DFT results

1. Heusler MnRu$_{2}$Ge, (110) facet: r²SCAN surface energy γ 2.13 J/m2
2. SnTiTl$_{4}$O$_{6}$ (space group #11), temperature: 300: Boltzmann equation in r2SCAN+U mean phonon thermal conductivity κ$_{ph}$ at room temperature calculated using r2SCAN with a Hubbard U correction 0.90 W m-1 K-1, κ$_{lat}$ along the lowest-conductivity axis (T = 300 K, BTE, r²SCAN+U) 0.62 W m-1 K-1, lattice thermal conductivity anisotropy κ$_{max}$/κ$_{min}$ at room temperature (r2SCAN+U, BTE) 2.16, mean relative phonon linewidth at room temperature (BTE, r2SCAN+U) 5.98 %, relative contribution of phonon coherences to the lattice thermal conductivity at room temperature (BTE, r2SCAN+U) 27.99 %
3. SrCu8Au4Zn (space group I4/mcm): r²SCAN modulus of elasticity in shear 34 GPa, Young's modulus 94 GPa
4. Hf$_{2}$Sc$_{5}$N$_{7}$ (space group #71): PBEsol net magnetic moment μ 0.00 μB per atom
5. MgThSe3 (space group Cmcm), (021) surface: r²SCAN surface energy γ 0.63 J/m2
6. Ti$_{7}$Si$_{4}$N$_{13}$ (space group #166): r²SCAN electronic density of states at the Fermi level N(E$_{F}$) 0.21 per eV per atom
7. Ta$_{2}$Mg$_{5}$CaO$_{2}$N$_{6}$ (space group #7): PBEsol compression modulus 145 GPa
8. BeBi$_{2}$O$_{4}$ (space group #70): r2SCANh, of the electrons alone, at long wavelengths n$_{max}$ − n$_{min}$ 0.063, refractive index n 2.390